GGA-PBEsol gives monoclinic V2Au (C2/m, no. 12) a lowest optical phonon at the zone centre (negative if imaginary) of 97.09 cm⁻¹.
GGA-PBEsol gives monoclinic B4As3P (Cm, no. 8) a bulk modulus of 148 GPa.
TM gives tetragonal Zr2N (I41/amd, no. 141) a formation energy of -1.34 eV/atom.
r²SCAN gives Ga4B3Sb7 (R3m) a formation energy of 0.17 eV/atom.
LDA+SOC gives L10 manganese aluminum a density of states within about 0.2 eV of the Fermi level of 0.613 states/eV per atom, a largest spin moment on one atom of 2.246 μB and a largest orbital moment on one atom, in size of 0.031 μB. Experimentally, MnAl (τ, P4/mmm) has an ordered moment of 1.94 μB (for Mn).
PET-MAD-S 1.6 (machine-learned potential) gives tetragonal Hf5CN4 (I4/m, no. 87) (at 6 GPa) a lowest optical phonon at the zone centre (negative if imaginary) of 126.1 cm⁻¹.
DFT-LDA gives MgCuZnCdSe4 (I-4) (at 6 GPa) a density of states within about 0.2 eV of the Fermi level of 0.508 states/eV per atom.
HSE gives SnHgS2 (P3m1) (+0.5% uniaxial strain along [11-20]) (remark: without LO-TO splitting) a highest zone-center phonon of 358 cm-1.
PET-OMAD-S (machine-learned potential) gives cubic MgSc3N (Pm-3m, no. 221) (remark: without LO-TO splitting) a highest zone-center phonon of 427 cm-1.
BEEF-vdW predicts that rhombohedral Al7P4Sb3 (R3, no. 146) has a hole mass (harmonic mean over directions) of 0.317 m_e.
HSE gives hexagonal YNi3Au2 (P6/mmm, no. 191) (on the lattice of YNi3Cu2) a computed band gap of 0.00 eV.
r²SCAN predicts that Al3InTe4 (Pm-3m) has a density of 5.562 g/cm³, a mean distance to the nearest neighbour of 2.976 Å, a lattice constant a of 5.952 Å, a mean distance from In to its 6 nearest neighbours of 2.976 Å and a mean distance from Al to its 6 nearest neighbours of 2.976 Å.
GGA-PBEsol gives trigonal Sr2CaO3 (P-3m1, no. 164) (-1% biaxial strain in the (0001) plane) a lowest optical phonon at the zone centre (negative if imaginary) of 100.7 cm⁻¹, a mean lattice thermal conductivity at 300 K of 8.178 W/(m K), a lattice thermal conductivity across the c axis at 300 K of 8.301 W/(m K), a lattice thermal conductivity along the c axis at 300 K of 7.930 W/(m K) and a mean lattice thermal conductivity at 300 K with a single isotope of each element of 8.209 W/(m K).
HSE03+SOC gives In3B2P2Sb3 (R3m) a computed band gap of 0.00 eV.
GGA-PBEsol predicts that InGaSe3 (Cc) has a hole mass (harmonic mean over directions) of 0.248 m_e, a shear modulus (Hill average) of 16.05 GPa, a Young's modulus (Hill average) of 40.63 GPa, a Poisson's ratio (Hill average) of 0.266, a longitudinal speed of sound in a polycrystal of 3.083 km/s and a transverse speed of sound in a polycrystal of 1.742 km/s.
r²SCAN predicts that cubic FrAlO2 (Fd-3m, no. 227) has a shear modulus (Hill average) of 54.27 GPa, a Young's modulus (Hill average) of 138.3 GPa, a Poisson's ratio (Hill average) of 0.275, a longitudinal speed of sound in a polycrystal of 5.068 km/s and a transverse speed of sound in a polycrystal of 2.825 km/s.